DFT results

compound & space group & case & functional & remark & surface energy per unit area [J m-2] & measured \\
\hline
body-centered tetragonal In(001) surface & - & 6.7 Å thick film & r2SCAN+D3(BJ) & doubtful: it includes the strain energy of another functional's geometry & 0.5 & In (I4/mmm): mean surface energy = 0.6 J/m² \\
pseudobrookite MgTi$_2$O$_5$(001) surface & - & 10.0 Å thick film & DFT-PBE & doubtful: it includes the strain energy of another functional's geometry & 1.1 & - \\
TaNbP$_2$(010) surface & Cm & 5.0 Å thick film & DFT-PBE & - & 2.7 & - \\
rock-salt BaS(110) surface & Fm-3m & 6.8 Å thick film & DFT-PBEsol & - & 0.8 & - \\
TiVSi4 & Amm2 & (010) surface, 5.2 Å film & PET-OMat-S (machine-learned potential) & - & 1.9 & - \\
ZnSiSe$_3$(11-20) surface & R3c & 9.7 Å thick film & MACE-MPA-0 (machine-learned potential) & doubtful: the cells may differ in a second way, such as a distortion that only some of them made, so their differences needn't come from the stated change & -0.6 & - \\
W$_5$Mo(010) surface & Cmmm & 6.8 Å thick film & EAM (force field) & - & 2.5 & - \\
TaRuNiAl(110) surface & P4mm & 6.3 Å thick film & DFT-PBEsol & - & 2.2 & - \\
delafossite CuInO$_2$(11-20) surface & R-3m & 8.4 Å thick film & DFT-PBE & - & 0.8 & - \\
Fe4Co & I4/m & (110) surface, 4.4 Å film & PET-OMat-S (machine-learned potential) & - & 2.6 & - \\
6H-ZnS & P63mc & (10-10) surface, 11.1 Å film & DFT (LDA) & doubtful: it includes the strain energy of another functional's geometry & 1.1 & - \\
Ti$_3$Pb(0001) surface & P6$_3$/mmc & 4.7 Å thick film & DFT-PBEsol & - & 1.5 & - \\